Simulation summary

Task: estimate the PBEsol ΔSCF on r2SCAN+rVV10 geometries result for a surface Hf atom (bonded to 6 O, and to O of the adsorbate; 1.8 Å below the adsorbate-free surface's top heavy atom) beside the adsorbed product of the step O-MoF5* + H2O → O-MoF4(OH)* + HF (earlier: MoF6 binds at O-H and loses F as HF) on hydroxylated monoclinic HfO2(-111), with 2.3 terminal OH and 2.3 bridging OH per nm² (coverage 0.76 per nm²) (remark: its lab check passed, but had no case like this; the product may have lower forms; less sure for a transition metal in a compound).
Answer: hafnium 4f7/2 core-electron binding energy shift (ΔCEBE) from the same level in the substrate 0.15 eV

Task: estimate the RPBE result for C (Fd-3m) (in biaxial tension in (111), equal strains in the plane, free along its normal).
Answer: true stress averaged over the two in-plane directions at ε_biax = 0.8% 9.23 GPa, true stress averaged over the two in-plane directions at ε_biax = 2% 21.8 GPa, true stress averaged over the two in-plane directions at ε_biax = 4% 39.6 GPa, true stress averaged over the two in-plane directions at ε_biax = 6% 53.9 GPa, true stress averaged over the two in-plane directions at ε_biax = 8% 65.3 GPa and true stress averaged over the two in-plane directions at ε_biax = 10% 74.0 GPa